Al2CO in R3m, (11-20) surface, 9.7 Å film | r²SCAN | conduction band minimum below the vacuum level: 4.52 eV